Computed values

Q: What does GGA-PBE give for NiCl3 [R-3c]?
A: The energy of formation is -0.41 eV per atom.